Simulation summary

Ta2Pd (Fmmm) / DFT-PBEsol / lowest optical phonon at the zone centre (negative if imaginary) 87.06 cm⁻¹
Fe<sub>3</sub>Ga<sub>2</sub> (R-3m, No. 166) / DFT-PBEsol / lowest optical phonon at the zone centre (negative if imaginary) 85.02 cm⁻¹
AgSc<sub>4</sub>Zr (P4/mmm, No. 123) / PET-OMat-S (machine-learned potential) / lowest optical phonon at the zone centre (negative if imaginary) 63.46 cm⁻¹
In<sub>3</sub>Sr<sub>2</sub> (Fdd2, No. 43) / PET-OMAD-S (machine-learned potential) / lowest optical phonon at the zone centre (negative if imaginary) 49.22 cm⁻¹
La<sub>2</sub>O<sub>3</sub>Y (P-3m1, No. 164) / DFT-PBEsol / lowest optical phonon at the zone centre (negative if imaginary) 106.2 cm⁻¹
CoGaNiTi (F-43m, No. 216) / DFT-PBEsol / lowest optical phonon at the zone centre (negative if imaginary) 152.9 cm⁻¹
CTiV (I-4m2, No. 119) / MACE-MPA-0 (machine-learned potential) / lowest optical phonon at the zone centre (negative if imaginary) 101.2 cm⁻¹
Al<sub>2</sub>NbNi (P4/mmm, No. 123) / DFT-PBEsol / lowest optical phonon at the zone centre (negative if imaginary) 147.5 cm⁻¹
CrV<sub>5</sub>W<sub>4</sub> (P4/mmm, No. 123) / DFT-PBEsol / lowest optical phonon at the zone centre (negative if imaginary) 39.96 cm⁻¹
RuTa<sub>5</sub>W<sub>4</sub> (P4/mmm, No. 123) / DFT-PBEsol / lowest optical phonon at the zone centre (negative if imaginary) 45.59 cm⁻¹
Al<sub>3</sub>Ru<sub>4</sub>W (I4/mmm, No. 139) / DFT-PBEsol / lowest optical phonon at the zone centre (negative if imaginary) 131.9 cm⁻¹
FeIr<sub>2</sub> (C2/m, No. 12) / DFT-PBEsol (remark: not the ground state) / lowest optical phonon at the zone centre (negative if imaginary) 106.2 cm⁻¹
AgBi<sub>6</sub>Pt (R-3, No. 148) / DFT-PBEsol / lowest optical phonon at the zone centre (negative if imaginary) 22.88 cm⁻¹
Co<sub>3</sub>NiPt<sub>3</sub> (R3m, No. 160) / MACE-MPA-0 (machine-learned potential) / lowest optical phonon at the zone centre (negative if imaginary) 39.18 cm⁻¹
CaLaS2 (P4/mmm) / SevenNet-l3i5 (machine-learned potential) / lowest optical phonon at the zone centre (negative if imaginary) 89.96 cm⁻¹
Hg<sub>2</sub>I<sub>4</sub>Rb<sub>2</sub>Sn (I4/mmm, No. 139) / MACE-MPA-0 (machine-learned potential) / lowest optical phonon at the zone centre (negative if imaginary) 12.90 cm⁻¹
LaScRhSi2 (I-4m2) / DFT-PBEsol / lowest optical phonon at the zone centre (negative if imaginary) 125.5 cm⁻¹
MgRh<sub>2</sub>Zn<sub>2</sub> (P4/mbm, No. 127) / PET-OMat-S (machine-learned potential) / lowest optical phonon at the zone centre (negative if imaginary) 40.77 cm⁻¹
GaPt<sub>4</sub>Sc<sub>5</sub> (P4/mmm, No. 123) / PET-MAD-S 1.6 (machine-learned potential) / lowest optical phonon at the zone centre (negative if imaginary) 41.26 cm⁻¹
IrTe<sub>5</sub> (C2/m, No. 12) / PET-OMat-S (machine-learned potential) / lowest optical phonon at the zone centre (negative if imaginary) 53.18 cm⁻¹
AgAuBaMg<sub>2</sub> (I4mm, No. 107) / PET-OMAD-S (machine-learned potential) / lowest optical phonon at the zone centre (negative if imaginary) 69.56 cm⁻¹
CdHg4Se2Te3 (I-4m2) / DFT-PBEsol / lowest optical phonon at the zone centre (negative if imaginary) 18.16 cm⁻¹
LaRu2AlO6 (Pmn21) / DFT-PBEsol / lowest optical phonon at the zone centre (negative if imaginary) 100.8 cm⁻¹
PdPt<sub>3</sub> (P6<sub>3</sub>/mmc, No. 194) / MACE-MPA-0 (machine-learned potential) / lowest optical phonon at the zone centre (negative if imaginary) 21.14 cm⁻¹